DFT results

According to HSE12, the (10-10) CsIBr2 surface [R-3m] (11.1-Å-thick slab) has an ionization energy of 6.84 eV.
At the r2SCAN meta-GGA level, the (10-11) Sn2Se3 surface [R-3c] (5.8-Å-thick slab) shows an ionization energy of 5.23 eV.
According to HSE06 hybrid DFT, the (100) Tl4InBr5 surface [I4/m] (20.7-Å-thick slab) has an ionization energy of 5.60 eV.
According to HSE12s, the (311) antifluorite Mg2Si surface (11.4-Å-thick slab) has an ionization energy of 3.78 eV.
According to r2SCAN meta-GGA, the (100) surface of Y2VAsO8 [I-4m2] (3.5 Å film) has an ionization energy of 7.43 eV.
According to r2SCAN meta-GGA, the (010) surface of Cs2In2As2O [C2/m] (8.7 Å film) has an ionization energy of 3.89 eV.
At the r2SCAN meta-GGA level, the (110) Tl2Pb2Se3 surface [C2/m] (8.2-Å-thick slab) shows an ionization energy of 4.78 eV.
At the TASK level, the (11-20) TlCdSbCl6 surface [P312] (3.4-Å-thick slab) shows an ionization energy of 6.97 eV.